Calculations on the cobalt nickel silicide Co2NiSi6 in Cmmm, No. 65 with MACE-MPA-0 (machine-learned potential) yield an energy relative to the I4/mmm order of -5.009 meV/atom.

Calculations on Al3PAs2 in Imm2 with r2SCAN0 yield a calculated smallest direct gap of 3.165 eV.

With revPBE, we obtain for Co3PdSiGe in Pm, No. 6 (remark: doubtful: it includes the strain energy of another functional's geometry) an energy of formation of -0.21 eV/atom.

With GGA-PBE, we obtain for face-centered cubic Cd a density of states within about 0.2 eV of the Fermi level of 0.374 states/eV per atom, an elastic constant C11 of 65.49 GPa, an elastic constant C12 of 33.93 GPa and an elastic constant C44 of -2.29 GPa.